Simulation summary

According to r2SCAN on rescaled PBEsol geometries, an isolated 0.79 nm thick (0001) slab of Co (P63/mmc, no. 194) (4 atomic layers, with 9.6 H atoms/nm² adsorbed in an ordered layer on the top face, 300 K, current along [1-100]) (remark: not checked against measurements) has a width-normalised ballistic conductance for a chemical potential shift of -0.2 eV of 9.68 G₀/nm, a width-normalised ballistic conductance for a chemical potential shift of -0.1 eV of 9.31 G₀/nm, a width-normalised ballistic conductance for a chemical potential shift of +0.1 eV of 10.0 G₀/nm and a width-normalised ballistic conductance for a chemical potential shift of +0.2 eV of 11.3 G₀/nm.
According to PBEsol + non-self-consistent spin-orbit coupling on rescaled r2SCAN geometries, an isolated 2.45 nm thick (0001) slab of N1 Ta2 (P-3m1, no. 164) (15 atomic layers, both faces Ta-terminated and cut 1.26 Å above the next N layer, 300 K, current along [1-100]) (remark: not checked against measurements) has a width-normalised ballistic conductance for a chemical potential shift of -0.2 eV of 19.8 G₀/nm, a width-normalised ballistic conductance for a chemical potential shift of -0.1 eV of 18.2 G₀/nm, a width-normalised ballistic conductance for a chemical potential shift of +0.1 eV of 16.3 G₀/nm and a width-normalised ballistic conductance for a chemical potential shift of +0.2 eV of 16.2 G₀/nm.